Simulation summary

Task: estimate the a mean-field microkinetic model on rev-vdW-DF2 (worse than guessing on published processes) result for thermal ALD of Mo on Mo(110) from Mo(CH2CHCH2)Cp(CO)2, then N2O (doses: 10 Pa for 2 s then 100 Pa for 10 s, with 5 s purges) (remark: this model missed its lab check; the precursor already loosens a ligand as it lands; the model has no sink for the precursor's carbon, so any that stays limits growth; saturation is unsure, as dense layers rebuild the surface; no growth of Mo, with solid MoO2 favoured; that may be false, as this functional puts deposition too far uphill).
Answer: net areal density of Mo atoms added per cycle at 100 °C 0.00 atoms/nm²